At the DFT (r2SCAN) level, S$_{4}$VZr (010) (#7) (film thickness 18.1 Å) shows a ⟨d$_{NN}$⟩ of 2.359 Å, a slab thickness between the outermost nuclei of 18.00 Å and a shortest nearest-neighbor distance of 2.154 Å. At the DFT (r2SCAN) level, a slab model of the (001) surface of TaV$_{5}$W$_{6}$ (around 13 Å thick, {110} surface in the parent cubic setting, substitutional Hf on the outermost V sites) shows a near-Fermi-level density of states (DOS, window half-width ≈ 0.2 eV) of 0.809 states/eV per atom. According to DFT (r2SCAN), CGa$_{3}$N$_{2}$PSi (#6) has a polycrystalline P-wave velocity of 7.672 km s⁻¹, a shear sound speed (polycrystalline) of 4.498 km s⁻¹ and an elastic-constant Debye temperature T$_{D}$ of 632.5 K. According to TM, CoO$_{6}$RuSr (#149) has a max. atomic spin moment m$_{s}$ of 0.851 Bohr magnetons. At the DFT (r2SCAN) level, AlNV$_{2}$ (11-20) (#166) (film thickness 8.6 Å) shows a surface energy σ of 2.26 J/m2. At the DFT (PBEsol) level, a sheet of PbZnTe2 (P3m1) (2 layers) (remark: doubtful) shows an electron affinity (EA) of 4.50 eV. At the r2SCAN+D3(BJ) level, lacunar spinel GaSe$_{8}$V$_{4}$ (001) (#216) (film thickness 15.1 Å) shows a work function φ of 5.00 eV. According to DFT (r2SCAN), CoNiSi$_{3}$Ta (11-20) (#160) (film thickness 9.6 Å) has a near-Fermi-level density of states (DOS, window half-width ≈ 0.2 eV) of 0.314 states/eV per atom. At the hybrid DFT (HSE06) level, Ga$_{5}$Mn$_{2}$ (100) (#127) (film thickness 4.3 Å) (remark: doubtful) shows a spin polarization near E$_{F}$ of -13.90 %. According to DFT (r2SCAN), Si replacing As (Si$_{As}$) in AsH$_{6}$NO$_{4}$ (#122) (1-in-4 replacement) (remark: doubtful: the cell's symmetry or starting geometry may have kept it from a lower structure) has a substitution energy of -2.70 eV. According to hybrid DFT (HSE06), Ga replacing Zn (Ga$_{Zn}$) (site 1 of 3) in Hg$_{2}$Se$_{5}$Zn$_{3}$ (#8) (1-in-9 replacement) (remark: doubtful: it includes the strain energy of another functional's geometry) has a substitution energy of 1.29 eV. At the SevenNet-l3i5 (machine-learned potential) level, Ge$_{2}$LaNiPd (#129) shows a G$_{Hill}$ of 31.43 GPa, a modulus of elasticity (Hill average) of 86.26 GPa, an elastic constant C$_{11}$ of 150.4 GPa, an elastic constant C$_{12}$ of 77.30 GPa, an elastic constant C$_{13}$ of 101.8 GPa and an elastic constant C$_{33}$ of 159.7 GPa. According to HISS, the (11-20) surface of MgCdZn2Te4 (P3m1) (4.4 Å film) has a calculated E$_{g}$^dir of 3.702 eV. According to DFT (PBEsol), AgZr$_{5}$ (#123) has a compression modulus of 102 GPa. At the hybrid DFT (HSE06) level, Pb replacing Sb (Pb$_{Sb}$) in Cu$_{2}$Pd$_{5}$Sb (#69) (1-in-4 replacement) shows a substitution energy of 0.86 eV. According to DFT (r2SCAN), a neutral Mg antisite on the Pt site (Mg$_{Pt}$) in AgMgPdPt (#47) (cell size N$_{atoms}$ = 32) has an average outward relaxation of the first-neighbor shell around the defect of 0.024 Å and a maximum host-atom displacement of 0.139 Å. According to hybrid DFT (HSE06), N$_{5}$Sc$_{4}$Y (100) (#87) (film thickness 10.8 Å) has a valence band maximum below the vacuum level of 4.00 eV. At the r2SCAN+SOC level, the (100) surface of SrPtZn (P4/nmm) (10.8 Å film) shows a work function φ of 3.02 eV. At the hybrid DFT (HSE06) level, GeIr$_{4}$Si$_{3}$Y$_{2}$ (#115) shows a near-Fermi-level density of states (DOS, window half-width ≈ 0.4 eV) of 0.381 states/eV per atom. At the DFT (r2SCAN) level, the neutral Zn self-interstitial (Zn$_{i}$) in MgO$_{2}$Zn (#26) (32-atom supercell, referenced to the pure elements) shows a defect formation enthalpy ΔH$_{f}$ of 4.38 eV. According to hybrid DFT (HSE06), Ca substituting for Ba (14-fold site) in Ba5SnGe2 (Fmmm) (1 in 20) has a substitution energy of -0.05 eV. At the rVV10 level, a nanosheet of Co$_{3}$NiO$_{8}$ (#166) (2L) shows a work function φ of 7.87 eV. According to DSH, a neutral Te monovacancy (V$_{Te}$) (next to 3 Cd and 1 Mg) in Cd$_{3}$MgSeTe$_{3}$ (#38) (cell size N$_{atoms}$ = 32) (remark: doubtful: the step to a band edge, which was taken from another method's bands, may not hold here) has a calculated largest spacing between adjacent energy levels near the Fermi level of 2.202 eV and a calculated energy gap between occupied and unoccupied states of 2.202 eV. At the BEEF-vdW level, Ru replacing Rh (Ru$_{Rh}$) in AgMg$_{5}$Rh (#123) (1-in-4 replacement) shows a substitution energy of 1.32 eV.